Q: What does DFT-PBEsol give for the α-Sr2VO4 (001) surface (12.6 Å thin film)?
A: The electron work function is 1.82 eV.

Task: estimate the MACE-MPA-0 (machine-learned potential) result for a neutral oxygen-site vacancy (site 1 of 2) in ZnAl2SnO6 (R3) (relative to the pure elements, supercell of 40 atoms).
Answer: energy of formation 5.55 eV